Simulation summary

DFT (r2SCAN) predicts that MgCuLiSe$_{2}$(11-20) surface (P3m1) has a surface energy of 0.54 J m⁻².

DFT (r2SCAN) predicts that the (110) surface of ZrAs2 (I4/mcm) has a surface energy of 1.18 J m⁻².

DFT (r2SCAN) gives Cd$_{3}$Ba$_{2}$O$_{5}$(201) surface (C2/m) (remark: may be polar) a surface energy of 0.94 J m⁻².

r2SCAN+rVV10 predicts that Heusler GaTaRu$_{2}$(110) surface has a surface energy of 3.05 J m⁻².

DFT (r2SCAN) gives V$_{7}$NbTi$_{6}$S$_{26}$(11-20) surface (P-3) a surface energy of 0.39 J m⁻².

r2SCAN+rVV10 gives strontium iodide(0001) surface (P-3m1) a surface energy of 0.08 J m⁻².

r2SCAN+rVV10 predicts that In$_{26}$TcP$_{26}$Se(110) surface (F-43m) has a surface energy of 0.84 J m⁻².

DFT (r2SCAN) predicts that half-Heusler yttrium platinum antimonide(111) surface (remark: may be polar) has a surface energy of 1.48 J m⁻².

DFT (r2SCAN) gives infinite-layer CuCaO$_{2}$(102) surface a surface energy of 1.17 J m⁻².

DFT (r2SCAN) predicts that Fe$_{6}$Ge$_{2}$P(11-21) surface (P-62m) has a surface energy of 1.25 J m⁻².

DFT (r2SCAN) predicts that Zn$_{2}$Mg$_{2}$LiNa$_{3}$F$_{12}$(110) surface (I4$_{1}$/acd) has a surface energy of 0.79 J m⁻².

DFT (r2SCAN) gives TlZr(010) surface (Cmcm) a surface energy of 0.88 J m⁻².